(V_O + N) near the interface of cation-terminated In0.5Ga0.5As(001) with overlying Al2O3, In0.5Ga0.5As side, 0.1 Å from interface 1, i.e. the upper (001) face of In0.5Ga0.5As with cation termination meeting Al2O3
functional: TASK
remark: one site in one model; a metastable level in HSE06; includes a wider rearrangement of the stack; the same calculation in HSE06 missed its lab check
ε(+1/0) − E_VBM, In0.5Ga0.5As: 0.73 eV
ε(0/-1) − E_VBM, In0.5Ga0.5As: 0.04 eV